rev-vdW-DF2 predicts that the band of the scissor of OH2 bonded to Ga (the higher in wavenumber of 2 such; one mode per cell) on GaN(0001) with H2O on one quarter of the topmost Ga atoms and OH on all the others (1.0 nm² cell) (remark: the slab has an unscreened polarization field) has an ω_harm of 1532 1/cm.

HSE06 on r2SCAN+rVV10 geometries gives layered hexagonal (held flat) Al0.67Sc0.33N with La on 16.7% of the cation sites (clamped to the wurtzite phase's (0001) plane at -2% biaxial strain, one quasi-random Al24Sc16La8N48 cell) (remark: not checked against measurements) a relative energy with respect to the wurtzite film of 339.0 meV per formula unit.

HSE06 + Boltzmann transport with a constant relaxation time predicts that hexagonal InAuLu (#189) (r2SCAN structure) (remark: the same calculation in r2SCAN missed its lab check on Hall coefficients for a constant mean free path; so anisotropic that a polycrystal's value can lie far from the mean) has an ordinary Hall effect (OHE) coefficient in a weak a-axis magnetic field at 295 K (negative for electrons) of 2.71 ×10⁻¹⁰ m³/C, a low-field ordinary Hall coefficient RH at 295 K for B ∥ c of 78.7 ×10⁻¹⁰ m³/C and an orientation-averaged normal Hall coefficient at 295 K (low field, negative for n-type conduction) of 28.1 ×10⁻¹⁰ m³/C.

LDA on r2SCAN+rVV10 geometries predicts that a substrate-free Hf0.5Zr0.5O2 film 6 cation layers thick, cut parallel to the (101) plane of the tetragonal P42/nmc crystal (indexed on a 3.6 × 3.6 × 5.2 Å cell, Hf and Zr in alternate planes, bare, doped with 1 Ti for Hf per 45 Å² cell, dopants in the second cation layer) (remark: the same calculation in r2SCAN+rVV10 missed its lab check) has a Ti segregation energy relative to the film centre (negative if favourable) of -0.100 eV per Ti.